Calculated properties

Calculations on MgYNiCu(110) (#216) (9.2 Å thick layer) with SevenNet-l3i5 (machine-learned potential) yield a surface formation energy of 0.70 J/m2.
Calculations on Zr6N5(110) (#12) (9.3 Å thick layer) with DFT (PBEsol) yield a surface formation energy of 2.45 J/m2.
With DFT (PBEsol), we obtain for Co2AgCu2Al5(010) (#8) (4.0 Å thick layer) a surface formation energy of 1.62 J/m2.
With vdW-DF2, we obtain for ZnSb2(100) (#14) (9.8 Å thick layer) (remark: doubtful: it includes the strain energy of another functional's geometry) a surface formation energy of 0.28 J/m2.
Calculations on AuAg6Zn2(001) (#12) (9.5 Å thick layer) with vdW-DF2 (remark: doubtful: it includes the strain energy of another functional's geometry) yield a surface formation energy of 0.52 J/m2.
With hybrid DFT (HSE06), we obtain for Ni3Te2Se4(010) (#12) (7.3 Å thick layer) (remark: doubtful: it includes the strain energy of another functional's geometry) a surface formation energy of 0.51 J/m2.
Calculations on HfN(10-10) (#194) (5.4 Å thick layer) with hybrid DFT (HSE06) (remark: doubtful: it includes the strain energy of another functional's geometry) yield a surface formation energy of 2.04 J/m2.
With hybrid DFT (HSE06), we obtain for the (11-20) surface of BaLaZn2Si2 (P-3m1) (8.5 Å film) (remark: doubtful: it includes the strain energy of another functional's geometry) a surface formation energy of 1.04 J/m2.